Simulation summary

wurtzite GaN with Ca on 16.7% of the cation sites and Zr on 16.7% of the cation sites, stress-free, one quasi-random Ga32Ca8Zr8N48 cell, single domain by DFT (LDA) (remark: the same calculation in r2SCAN+rVV10 missed its lab check) → piezoelectric coefficient d33 14.5 pm/V, piezoelectric coefficient d31 -6.3 pm/V, piezoelectric coefficient d15 -5.3 pm/V, effective piezoelectric coefficient d33,f of a clamped film along c 7.57 pm/V